With PET-OMat-S (machine-learned potential), we obtain for monoclinic Ca2Mg10Al3Ga in C2, no. 5 (remark: doubtful: the cell and its end members may not have kept one structure) an E_mix (ref. CaMg5Ga2 and CaMg5Al2, both Immm) of 9.395 meV per atom. With r²SCAN, we obtain for monoclinic Ca2Mg10AlGa3 in C2, no. 5 (remark: doubtful: the cell and its end members may not have kept one structure) an E_mix (ref. CaMg5Ga2 and CaMg5Al2, both Immm) of 3.512 meV per atom.